Cu$_8$P (I4/mmm)
functional: DFT-PBEsol
V/N: 11.4 Å³ per atom